Calculated properties

Within r2SCAN meta-GGA, Na4Ce3ThS8 (R-3m) is found to have a DOS at the Fermi level (SOC included) of 0.54 per eV per atom.